Calculated properties

Au3Sn5Sb (P2/m); DFT-r2SCAN; electrons per atom (filled shells, Sb 5s) 1.8; band centre from the Fermi level (filled shells, Sb 5s) -9.35 eV; electrons per atom (filled shells, Sb 5p) 3.4; band centre from the Fermi level (filled shells, Sb 5p) -3.10 eV
FrBa2Ni2F9 (R3m); r2SCAN+U; electrons per atom (filled shells, Ba 5p) 6.0; band centre from the valence band top (filled shells, Ba 5p) -10.04 eV; electrons per atom (filled shells, Ni 3d) 8.2; band centre from the valence band top (filled shells, Ni 3d) -1.63 eV; electrons per atom (filled shells, F 2p) 5.8; band centre from the valence band top (filled shells, F 2p) -2.42 eV
ScNiAl2 (Cmcm); DFT-r2SCAN; electrons per atom (filled shells, Sc 3d) 1.9; band centre from the Fermi level (filled shells, Sc 3d) -1.91 eV; electrons per atom (filled shells, Ni 3d) 8.9; band centre from the Fermi level (filled shells, Ni 3d) -2.29 eV; electrons per atom (filled shells, Al 3p) 2.4; band centre from the Fermi level (filled shells, Al 3p) -3.09 eV
NiRh14Ir (Amm2); DFT-r2SCAN; electrons per atom (filled shells, Ni 3d) 8.7; band centre from the Fermi level (filled shells, Ni 3d) -2.20 eV; electrons per atom (filled shells, Rh 4d) 8.1; band centre from the Fermi level (filled shells, Rh 4d) -3.16 eV; electrons per atom (filled shells, Ir 5d) 7.8; band centre from the Fermi level (filled shells, Ir 5d) -3.66 eV
Ba3Sc2Ge4O14 (C2); DFT-r2SCAN; electrons per atom (filled shells, Ge 4p) 1.0; band centre from the valence band top (filled shells, Ge 4p) -4.37 eV; electrons per atom (filled shells, O 2p) 5.1; band centre from the valence band top (filled shells, O 2p) -2.43 eV
C10H14Cd2Cl4CuN4O8 (P-1); r2SCAN+rVV10; electrons per atom (filled shells, Cl 3p) 5.7; band centre from the valence band top (filled shells, Cl 3p) -1.96 eV
Cs4RbBr5 (I4/mmm); r2SCAN+rVV10; electrons per atom (filled shells, Cs 5p) 6.0; band centre from the valence band top (filled shells, Cs 5p) -6.22 eV; electrons per atom (filled shells, Rb 4p) 6.0; band centre from the valence band top (filled shells, Rb 4p) -8.89 eV; electrons per atom (filled shells, Br 4p) 5.8; band centre from the valence band top (filled shells, Br 4p) -0.30 eV
TiNb2O6 (C2); r2SCAN+U; electrons per atom (filled shells, Ti 3d) 2.1; band centre from the Fermi level (filled shells, Ti 3d) -4.13 eV; electrons per atom (filled shells, Nb 4d) 2.6; band centre from the Fermi level (filled shells, Nb 4d) -6.23 eV; electrons per atom (filled shells, O 2p) 4.9; band centre from the Fermi level (filled shells, O 2p) -5.82 eV
LiPSe2 (Cc); DFT-r2SCAN; electrons per atom (filled shells, P 3p) 3.0; electrons per atom (filled shells, Se 4p) 4.5; band centre from the valence band top (filled shells, Se 4p) -2.64 eV
Zr5NiSn3 (P63/mcm); DFT-r2SCAN; electrons per atom (filled shells, Sn 5p) 3.0; band centre from the Fermi level (filled shells, Sn 5p) -2.55 eV
Ti4AuC2 (Cmcm); DFT-r2SCAN; electrons per atom (filled shells, Ti 3d) 2.8; band centre from the Fermi level (filled shells, Ti 3d) -2.18 eV; electrons per atom (filled shells, Au 5d) 9.4; band centre from the Fermi level (filled shells, Au 5d) -5.60 eV; electrons per atom (filled shells, C 2p) 3.4; band centre from the Fermi level (filled shells, C 2p) -3.16 eV
KZnCrTe3 (P21/m); r2SCAN+rVV10; electrons per atom (filled shells, K 3p) 6.0; band centre from the valence band top (filled shells, K 3p) -14.56 eV; electrons per atom (filled shells, Zn 3d) 10; band centre from the valence band top (filled shells, Zn 3d) -7.59 eV; electrons per atom (filled shells, Cr 3d) 4.8; band centre from the valence band top (filled shells, Cr 3d) -2.16 eV